1. Mo3Si [Pm-3n], C trapped at a vacancy of Mo, C next to 1 Si and 5 Mo: DFT-r2SCAN energy quantum of the softest of the three localised carbon vibrations with the host held fixed 24 meV, intermediate ħω of the three localized C modes in a rigid host lattice 52 meV, energy of the highest of the three local vibrational modes of C in a frozen host lattice 58 meV
2. ruthenium dioxide (RuO2) [P42/mnm, no. 136], bound C–vacancy pair, with the vacancy on the O site,, C next to 3 Ru: DFT-r2SCAN (remark: run without spin, though r2SCAN would give the crystal moments) energy quantum of the softest of the three localised carbon vibrations with the host held fixed 43 meV, intermediate ħω of the three localized C modes in a rigid host lattice 52 meV, energy of the highest of the three local vibrational modes of C in a frozen host lattice 108 meV